Simulation summary

NH2/NH-terminated β-Si3N4(0001) (6.0 NH2/nm², 6.0 NH/nm²), etch step (*N)2TiF2 + HCl(g) → (*N)TiClF2 + *NH (HCl breaking the Ti-N back bond; once the site has reacted with 1 HF; Ti in place of the reacting Si atom; the site also has a dative bond to *NH2), in-plane cell area of 1.50 nm² / r2SCAN+rVV10 (remark: charges from the smooth valence density) / total Bader charge of the atoms that came from the gas (after the step, with any gaseous product gone): -0.17 e
bare bixbyite In2O3(111) slab, etch step *InF2 + HF(g) → *InF2-F + H (on 1 O), where F is shared with In and In (HF splitting its H-F bond; once the site has reacted with 2 HF), in-plane cell area of 1.78 nm² / r2SCAN+rVV10 (remark: charges from the smooth valence density) / total Bader charge Q of the gas-derived atoms in the adsorbed-product structure: -0.13 e